Calculated properties

Crystal  Case  Functional  Remark  Quadrupole coupling C_Q of ¹⁷O [MHz]  Field-gradient asymmetry η
low-density amorphous structure of InGaZnO₄ at 4.75 grams per cubic centimetre  O atom (neighbours Zn at 1.80 Å (which has 3 O), Zn at 1.84 Å (3 O), In at 2.13 Å (6 O); 3.55 Å from the defect) at an O vacancy holding one H (charge +1; as H on metal; the missing O was bonded to 2 In and 1 Zn; nearest metals In at 1.7 Å, In at 2.4 Å, Ga at 3.1 Å, Zn at 3.3 Å and In at 3.6 Å)  r²SCAN  such values missed their lab check; a learned potential made the glass  3.98  0.55